Compound, Case, Method, Remark, Result
HCOOH* dissociation to HCO* + OH* on Ru(10-15) with 1.8 acac/nm² preadsorbed, "1.69 nm² cell, acac: acetylacetonate", harmonic transition-state theory on r2SCAN+rVV10//rev-vdW-DF2, the same calculation in rev-vdW-DF2 missed its lab check on clean surfaces' barriers, "log10 of the forward rate constant in s⁻¹ at 200 °C 9.1; log10 of the forward rate constant in s⁻¹ at 300 °C 9.9; log10 of the forward rate constant in s⁻¹ at 400 °C 10.5; common logarithm of the rate constant of the back reaction in s⁻¹ per site, at 300 °C and unit coverages 0.0"
reaction TaBr5* + Al* → TaBr4* + AlBr* on Al-terminated Al3Ta(110) precovered with 17.2 Al per nm², 1.4 nm² surface supercell, harmonic transition-state theory on r2SCAN+rVV10//rev-vdW-DF2, "the same calculation in rev-vdW-DF2 missed its lab check on clean surfaces' barriers; the saddle has no imaginary mode on a rigid slab; may be too fast, as any rise to the separated fragments isn't counted", "log10(k_f/s⁻¹) at 200 °C, per site at unit coverages 11.3; log10(k_f/s⁻¹) at 300 °C, per site at unit coverages 11.4; log10(k_f/s⁻¹) at 400 °C, per site at unit coverages 11.5"
O loss from adsorbed HCOOH to give CHOH* and O* on Rh(211) after preadsorption of 1.7 C5H5 per nm², 1.78 nm² surface supercell, harmonic transition-state theory on rev-vdW-DF2, "this method missed its lab check on clean surfaces' barriers; the barrier may be too high, as the path starts above the reactants' lowest state; the search may have missed a lower arrangement of the layer", "log10 of the forward rate constant in s⁻¹ at 200 °C 0.5; log10 of the forward rate constant in s⁻¹ at 300 °C 2.5; log10 of the forward rate constant in s⁻¹ at 400 °C 3.9; common logarithm of the rate constant of the back reaction in s⁻¹ per site, at 300 °C and unit coverages 0.3"
Mo((CH3)3CN)2(N(CH3)2)2* → Mo((CH3)3CN)2(N(CH3)2)* + N(CH3)2* step on Mo(321) with a preadsorbed NH layer of 9.0 nm⁻², 1.67 nm² surface supercell, harmonic transition-state theory on r2SCAN+rVV10//rev-vdW-DF2, "the same calculation in rev-vdW-DF2 missed its lab check on clean surfaces' barriers; the layer rearranges into a higher form than its reference, and a lower one may exist; it may split as it lands; the search may have missed a lower arrangement of the layer; may be too fast, as any rise to the separated fragments isn't counted", log10 of the forward rate constant in s⁻¹ at 200 °C 9.3; log10 of the forward rate constant in s⁻¹ at 300 °C 10.0; log10 of the forward rate constant in s⁻¹ at 400 °C 10.5